r2SCAN with HSE06 band edges predicts that Si incorporated on the Al sublattice (Si_Al) in monoclinic Cu2Al2Se3S (#5) (remark: further charges may be stable) has a ZPL energy for hole capture by the -1 charge state of 1.84 eV, a relaxation energy E_rel (hole capture, initial charge -1) of 0.68 eV, a free-to-bound emission peak (radiative hole capture, initial q = -1) of 1.16 eV and a FWHM at 300 K of the luminescence from hole capture by a centre of charge -1 of 0.45 eV.